{"formula": "Y₂VMoO₆", "sg": "P2₁/c", "xc": "HSE06", "volume [Å³/atom]": 12}
{"formula": "Ag₃AlP₂", "sg": "Pm", "xc": "r²SCAN+rVV10", "volume [Å³/atom]": 18}
{"formula": "ThCu5Sb3", "sg": "P4/nmm", "xc": "r²SCAN+rVV10", "volume [Å³/atom]": 18}
{"formula": "Cu2HgSn2O4", "sg": "Pm", "xc": "r²SCAN+rVV10", "volume [Å³/atom]": 13}
{"formula": "SrBi₂NiSe₅", "sg": "P2₁/m", "xc": "r²SCAN", "volume [Å³/atom]": 28}
{"formula": "TiIrF₅", "sg": "Amm2", "xc": "r²SCAN+U", "volume [Å³/atom]": 13}
{"formula": "NbVS₄", "sg": "Pmma", "xc": "r²SCAN+rVV10", "volume [Å³/atom]": 19}
{"formula": "Ag2InAs", "sg": "Pmm2", "xc": "r²SCAN+rVV10", "volume [Å³/atom]": 22}